Simulation summary

Formula & Space group & Method & Remark & E_f [eV/atom] & experiment \\
\hline
LaNiCuGa & R3m, rhombohedral & PET-OMat-S (machine-learned potential) & - & -0.43 & - \\
CaZnPtGe2 & I-4m2 & r2SCAN+SOC & - & -0.60 & - \\
Mn2RuSn & F-43m, cubic & r2SCAN & doubtful: it includes the strain energy of another functional's geometry & -0.02 & - \\
FeNi4Al3 & Cmmm & MS-PBEl & not the ground state; doubtful: it includes the strain energy of another functional's geometry & -0.54 & - \\
CsPbSe3 & P-1, triclinic & SCAN & doubtful: it includes the strain energy of another functional's geometry & -0.63 & - \\
SrIr2In2 & P4/nmm, tetragonal & r2SCAN & - & -0.34 & - \\
Ba2ThCu2Se5 & C2/m, monoclinic & PBEsol & - & -1.45 & - \\
CaMnCl4 & P2/m, monoclinic & r2SCAN+rVV10 & - & -2.21 & - \\
CaAuAgIn & F-43m & LDA & doubtful: it includes the strain energy of another functional's geometry & -0.47 & - \\
MgPb2S2Se & P3m1, trigonal & r2SCAN & - & -0.93 & - \\
YZr2N3 & I4/mmm, tetragonal & PBEsol & - & -1.89 & - \\
LaYCd6 & P4/mmm, tetragonal & PBEsol & - & -0.31 & - \\
V2MoSi & P4_2/mmc, tetragonal & PET-OMat-S (machine-learned potential) & - & -0.44 & - \\
BeCdSe2 & Pmc2_1, orthorhombic & SevenNet-l3i5 (machine-learned potential) & - & -0.68 & - \\
RuO2 & P42/mnm & HSE06 & doubtful: it includes the strain energy of another functional's geometry & -0.98 & formation enthalpy -305 kJ/mol, or -1.054 eV/atom \\
orthorhombic perovskite scandium aluminate & - & PBEsol & - & -3.36 & - \\
InScAl2O6 & Cm, monoclinic & r2SCAN & - & -2.97 & - \\
Ta5Mo4Pt & P4/mmm, tetragonal & PET-MAD-S 1.6 (machine-learned potential) & - & -0.32 & - \\
Nb8Ta3AlMo4 & Pm-3m, cubic & MS1 & doubtful: it includes the strain energy of another functional's geometry & -0.08 & - \\
YSc2GaO & Cmcm, orthorhombic & r2SCAN & - & -1.59 & - \\
SrMg2InSn & I4mm & AM05 & doubtful: it includes the strain energy of another functional's geometry & -0.41 & - \\
CsHgBrICl & P2_1/m, monoclinic & HSE06 & - & -1.18 & - \\
NaCNS & Pnma, orthorhombic & LDA & doubtful: it includes the strain energy of another functional's geometry & -0.40 & formation enthalpy -40.36 kcal/mol \\
In2Al2SSe3 & Pm, monoclinic & LDA & doubtful: it includes the strain energy of another functional's geometry & -0.65 & - \\
Li4SiGeS6 & Cm, monoclinic & PBEsol+D3(BJ) & - & -1.10 & - \\
Hf10MoWCu4 & Cmmm, orthorhombic & LDA & doubtful: it includes the strain energy of another functional's geometry & -0.01 & - \\
In2Ga2TeSe2S & Pm, monoclinic & rev-vdW-DF2 & - & -0.47 & - \\
HfNbMnCo & F-43m, cubic & HSE06 & doubtful: it includes the strain energy of another functional's geometry & 0.09 & - \\
RbCaBrI2 & P2_1/m, monoclinic & r2SCAN & - & -2.06 & - \\
Ag4Cu5 & P3m1, trigonal & SevenNet-l3i5 (machine-learned potential) & - & 0.09 & - \\
Y4CBiSb & Cmcm & HSE06 & - & -0.90 & - \\
YSc3Te8 & C2 & LDA & doubtful: it includes the strain energy of another functional's geometry & -1.10 & - \\